Simulation summary

clean α-Al2O3(0001) surface, surface Al atom (bonded to 3 O and H; 0.4 Å above the adsorbate-free surface's top heavy atom) beside intact adsorbed SiH2I2, adsorbate coverage of 0.73 per nm² | HSE06 ΔSCF on r2SCAN+rVV10 geometries (remark: its lab check passed, but had no case like this; its calibration, in a metal, may not carry over; at best metastable, as a reacted form is lower) | Al 2p3/2 BE (vs. E_vac of the adsorbate-free surface, one-point calibration to experiment): 79.13 eV
clean AlN(10-10) surface, surface Al atom (bonded to 3 N, and to C of the adsorbate; 0.2 Å above the adsorbate-free surface's top heavy atom) beside reacted SiMe3(NMe2) (split into C4H12NSi (on Al and N) and CH3 (on Al)), adsorbate coverage of 1.08 per nm² | r2SCAN ΔSCF on r2SCAN+rVV10 geometries (remark: its lab check passed, but had no case like this; its calibration, in a metal, may not carry over; other products may be lower) | Al 2p3/2 BE (vs. E_vac of the adsorbate-free surface, one-point calibration to experiment): 77.97 eV
bare RuAl(110), surface Al atom (bonded to 6 Ru and 2 Al, and to F of the adsorbate; level with the adsorbate-free surface's top heavy atom; one of 2 alike) beside reacted NF3 (split into N (on Al and Ru) and 3 × F (on Al and Ru)), coverage 1.00 per nm² | PBEsol ΔSCF on r2SCAN+rVV10 geometries (remark: its lab check passed, but had no case like this; its calibration, in a metal, may not carry over; other products may be lower) | aluminum 2p3/2 electron binding energy below the Fermi level after calibration against a single experimental peak: 72.29 eV
amorphous SiO2 bearing 4.1 OH groups per square nanometer, Al atom (bonded to 3 C, and to O of the surface) of intact adsorbed AlMe3, adsorbate coverage of 0.69 per nm² | PBEsol ΔSCF on r2SCAN+rVV10 geometries (remark: its lab check passed, but had no case like this; one small patch, and a learned potential made the glass; the surface is metastable, as it has a lower form; its calibration, in a metal, may not carry over; at best metastable, as a reacted form is lower) | Al 2p3/2 BE (vs. E_vac of the adsorbate-free surface, one-point calibration to experiment): 77.61 eV
clean NiAl(110) surface, surface Al atom (bonded to 6 Ni and 4 Al, and to N of the adsorbate; 0.1 Å above the adsorbate-free surface's top heavy atom) beside intact adsorbed N2O, adsorbate coverage of 1.08 per nm² | RPBE ΔSCF on r2SCAN+rVV10 geometries (remark: its lab check passed, but had no case like this; its calibration, in a metal, may not carry over; at best metastable, as a reacted form is lower) | aluminum 2p3/2 electron binding energy below the Fermi level after calibration against a single experimental peak: 72.72 eV
pristine Al(111), surface Al atom (bonded to 9 Al; level with the surface's top heavy atom; one of 16 alike) | r2SCAN ΔSCF on r2SCAN+rVV10 geometries (remark: its lab check passed, but had no case like this) | aluminum 2p3/2 electron binding energy below the Fermi level after calibration against a single experimental peak: 72.58 eV | EB(Al 2p3/2) − EB(substrate Al 2p3/2): -0.07 eV | initial-state Al 2p3/2 chemical shift referenced to the substrate signal: 0.05 eV | final-state contribution to the Al 2p3/2 core-level shift relative to the substrate peak: -0.12 eV